Calculated properties

At the r²SCAN+rVV10 level, Y<sub>2</sub>PmK<sub>3</sub>Te<sub>6</sub> (space group C2/m) shows an electron density of states mass of 1.4 m_e, an effective density of conduction states at 300 K of 4e+19 per cm³, a distance to the next conduction band of 0.23 eV, a hole mass of 0.54 m_e, a hole density of states mass of 1.0 m_e and an effective density of valence states at 300 K of 2.6e+19 per cm³.
At the DFT-r2SCAN level, NaBeAs (space group P63/mmc) shows an electron density of states mass of 2.3 m_e, an effective density of conduction states at 300 K of 8.6e+19 per cm³, a distance to the next conduction band of 0.42 eV, a hole mass of 0.51 m_e, a hole density of states mass of 1.4 m_e and an effective density of valence states at 300 K of 4.3e+19 per cm³.
At the DFT-r2SCAN level, ZrPdBa<sub>2</sub>O<sub>6</sub> (space group Fm-3m) shows an electron density of states mass of 3.9 m_e, an effective density of conduction states at 300 K of 1.9e+20 per cm³, a distance to the next conduction band of 0.00 eV, a hole mass of 3.6 m_e, a hole density of states mass of 13 m_e and an effective density of valence states at 300 K of 1.2e+21 per cm³.
At the r²SCAN+rVV10 level, C<sub>16</sub>H<sub>16</sub>O<sub>4</sub>S (space group P-1) shows an electron density of states mass of 13 m_e, an effective density of conduction states at 300 K of 1.2e+21 per cm³, a distance to the next conduction band of 0.03 eV, a hole mass of 5.8 m_e, a hole density of states mass of 5.3 m_e and an effective density of valence states at 300 K of 3.1e+20 per cm³.
At the r²SCAN+rVV10 level, C<sub>4</sub>H<sub>9</sub>CdCl<sub>3</sub>N<sub>2</sub>O (space group P2<sub>1</sub>/c) shows an electron density of states mass of 0.88 m_e, an effective density of conduction states at 300 K of 2.1e+19 per cm³, a distance to the next conduction band of 0.07 eV, a hole mass of 6.7 m_e, a hole density of states mass of 11 m_e and an effective density of valence states at 300 K of 9.4e+20 per cm³.
At the DFT-r2SCAN level, ZnSr<sub>2</sub>O<sub>3</sub> (space group Immm) shows an electron density of states mass of 0.74 m_e, an effective density of conduction states at 300 K of 1.6e+19 per cm³, a distance to the next conduction band of 2.50 eV, a hole mass of 2.2 m_e, a hole density of states mass of 4.9 m_e and an effective density of valence states at 300 K of 2.7e+20 per cm³.
At the r²SCAN+U level, BaNi3FeO8 (space group C2/m) shows an electron density of states mass of 5.1 m_e, an effective density of conduction states at 300 K of 2.9e+20 per cm³, a distance to the next conduction band of its spin of 0.00 eV, a hole mass of 3.2 m_e, a hole density of states mass of 5.9 m_e and an effective density of valence states at 300 K of 3.6e+20 per cm³.
According to r²SCAN+U, PaCr<sub>2</sub>CdO<sub>8</sub> (space group I-4m2) has an electron density of states mass of 4.3 m_e, an effective density of conduction states at 300 K of 2.3e+20 per cm³, a distance to the next conduction band of its spin of 0.62 eV, a distance to the conduction bottom of the other spin of 0.86 eV, a hole mass of 1.8 m_e and a hole density of states mass of 7.0 m_e.
According to DFT-r2SCAN, Nb<sub>3</sub>Mg<sub>5</sub>La<sub>7</sub>BaO<sub>24</sub> (space group Cm) has an electron density of states mass of 5.5 m_e, an effective density of conduction states at 300 K of 3.3e+20 per cm³, a distance to the next conduction band of 0.04 eV, a hole mass of 2.2 m_e, a hole density of states mass of 3.5 m_e and an effective density of valence states at 300 K of 1.6e+20 per cm³.
According to DFT-r2SCAN, Yb<sub>2</sub>RaF<sub>8</sub> (space group C2/m) has an electron density of states mass of 37 m_e, an effective density of conduction states at 300 K of 5.6e+21 per cm³, a distance to the next conduction band of its spin of 0.00 eV, a hole density of states mass of 31 m_e, an effective density of valence states at 300 K of 4.4e+21 per cm³ and a distance to the next valence band of its spin of 0.00 eV.
According to r²SCAN+rVV10, Ca<sub>3</sub>AsP (space group C2/c) has an electron density of states mass of 0.36 m_e, an effective density of conduction states at 300 K of 5.5e+18 per cm³, a distance to the next conduction band of 0.31 eV, a hole mass of 1.0 m_e, a hole density of states mass of 1.0 m_e and an effective density of valence states at 300 K of 2.6e+19 per cm³.
At the r²SCAN+U+rVV10 level, VMgTlCl<sub>6</sub> (space group C2/c) shows an electron density of states mass of 2.0 m_e, an effective density of conduction states at 300 K of 7.1e+19 per cm³, a distance to the next conduction band of its spin of 0.00 eV, a distance to the conduction bottom of the other spin of 1.21 eV, a hole mass of 5.1 m_e and a hole density of states mass of 4.0 m_e.